Calculated properties

Crystal, Symmetry, Case, Theory, Result
Pb4Sb2S5Te2, R-3m, "-2.4% uniaxial strain along [1-100], other dimensions held", DFT (r2SCAN), hole mass (harmonic mean over directions) 0.119 m_e
monoclinic CuAgCs2O2, C2/m, -, DFT (PBEsol), energy of formation -0.87 eV/atom